compound, symmetry, case, theory, result
La3InSn3, C2/m, "(100) surface, 11.4 Å film", DFT (r2SCAN), surface energy 0.71 J/m²
Hf2Ir2CoNiAl2, P-4m2, -, HISS, density of states within about 0.4 eV of the Fermi level 0.315 states/eV per atom; spin polarisation near the Fermi level 32.70 %; largest spin moment on one atom 1.723 μB